Task: estimate the r2SCAN+rVV10 result for magnesium fluoride (110) deposited on silver aluminum selenide (101).
Answer: interface separation energy 0.768 J/m2, smallest cross-interface atomic separation 1.83 Å and interfacial dipole energy -0.876 eV

Task: estimate the r2SCAN+rVV10 result for Bi2TeO5(100) deposited on SiGe(110).
Answer: interface separation energy 1.05 J/m2, smallest cross-interface atomic separation 1.60 Å and interfacial dipole energy -1.01 eV

Q: What does a dielectric-dependent hybrid+SOC give for β-(In0.125Ga0.875)2O3/β-(Al0.625Ga0.375)2O3, pseudomorphic on β-Al0.25Ga1.75O3(001) (remark: this method failed a lab check: barrier for holes)?
A: The valence band offset (first layer relative to the second layer) is 0.217 eV.

Task: estimate the r2SCAN+rVV10 with HSE06 band edges result for Fm-3m NaCl(100) on Fm-3m PbSe(100).
Answer: valence band offset (film relative to the substrate) -3.36 eV and conduction band offset (film relative to the substrate) 3.02 eV

Q: What does r2SCAN+rVV10 give for Fm-3m LiF(100) on Pm-3m TlCl(100)?
A: The interface separation energy is 0.166 J/m2, the smallest cross-interface atomic separation is 3.01 Å and the interfacial dipole energy is -0.160 eV.

Q: What does HSE06 give for H1 Se1 Y1 (space group P6_3/mmc)?
A: The calculated band gap Eg is 2.73 eV.

Task: estimate the r2SCAN+rVV10 with HSE06 band edges result for palladium(001) in contact with yttrium orthosilicate (−111).
Answer: n-type SBH 3.39 eV

Q: What does r2SCAN+rVV10 give for cadmium(0001) deposited on aluminum nitride (0001)A, lattice match 3 (remark: this method failed a lab check: work of separation)?
A: The interface separation energy is 1.63 J/m2.

Q: What does r2SCAN+rVV10 give for silver bromide (100) deposited on silicon triboride (010)?
A: The smallest cross-interface atomic separation is 2.15 Å.

Task: estimate the r2SCAN+rVV10 result for silver(100) deposited on iridium triarsenide (100).
Answer: smallest cross-interface atomic separation 2.55 Å and interfacial dipole energy -0.749 eV

Q: What does r2SCAN give for the cadmium sulfide (10-10)–titanium aluminide interface?
A: The interface energy is -0.00707 J/m2.

Task: estimate the r2SCAN+rVV10 result for Fm-3m Rh(110) on P-3m1 Ta2C(0001), fit 2.
Answer: interface separation energy 6.21 J/m2, smallest cross-interface atomic separation 2.50 Å and work function of the film minus that of the substrate -0.519 eV

Task: estimate the r2SCAN+rVV10 with HSE06 band edges result for a film of cadmium fluoride (110) on magnesium fluoride (110).
Answer: valence band offset (film relative to the substrate) 0.745 eV and conduction band offset (film relative to the substrate) -3.66 eV

Q: What does r2SCAN give for Co1 Fe6 Mn1 Pt1 Rh1 (space group P4mm)?
A: The incompressibility is 190 GPa.

Task: estimate the r2SCAN+rVV10 result for I4/mmm In(101) on I41/amd ZrSiO4(100) (remark: this method failed a lab check: work of separation).
Answer: interface separation energy 0.539 J/m2

Task: estimate the r2SCAN+rVV10 with HSE06 band edges result for aluminum antimonide (111)B with an α-W(111) overlayer, lattice match 3 (remark: this method failed a lab check: a barrier's change between two metals on one substrate).
Answer: n-type SBH 1.31 eV and p-type SBH 0.249 eV

Q: What does r2SCAN give for a (130)-oriented surface of tetragonal Ni3P (no spin)?
A: The WF is 4.75 eV.

Task: estimate the r2SCAN+rVV10 result for LuMg(100) deposited on magnesium oxide (100).
Answer: smallest cross-interface atomic separation 2.21 Å and interfacial dipole energy 2.13 eV

Task: estimate the r2SCAN+rVV10 with HSE06 band edges result for strontium metaniobate (101) with a ruthenium dioxide (101) overlayer (remark: this method failed a lab check: a barrier's change between two metals on one substrate).
Answer: n-type SBH 1.45 eV and p-type SBH 3.06 eV

Task: estimate the r2SCAN+rVV10 result for the 2D heterostructure molybdenum diselenide/Mo0.25W0.75Te2.
Answer: interface binding energy 17.4 meV Å⁻², interlayer spacing 3.69 Å and interface dipole potential step 0.0938 eV

Task: estimate the HSE06+SOC result for cadmium selenide/Zn0.625Cd0.375Se0.5Te0.5, pseudomorphic on Zn0.125Cd0.875Se(001).
Answer: conduction band offset (second layer relative to the first layer) 0.659 eV, valence band offset (first layer relative to the second layer) -0.479 eV, calculated Eg(first layer) 1.37 eV and calculated Eg(second layer) 1.55 eV

Task: estimate the r2SCAN+rVV10 with HSE06 band edges result for a film of KYS2(0001) on RbLuSe2(0001).
Answer: valence band offset (film relative to the substrate) -0.928 eV and conduction band offset (film relative to the substrate) -0.331 eV

Q: What does HSE06+SOC give for ZnMgSe (93.75% Zn)/AlGaP (75% Al), pseudomorphic on GaAs0.4375P0.5625(110) (remark: this method failed a lab check: barrier for electrons)?
A: The conduction band offset (second layer relative to the first layer) is -0.103 eV.

Q: What does HSE06+SOC give for magnesium selenide/GaAsSb (75% Sb), pseudomorphic on InP(110)?
A: The valence band offset (first layer relative to the second layer) is -2.60 eV, the calculated Eg(first layer) is 3.53 eV and the calculated Eg(second layer) is 0.669 eV.